DFT results

We ran r2SCAN on HfZr2TiSi6Se2 [Amm2] and found that its net moment is 0.00 μB/atom.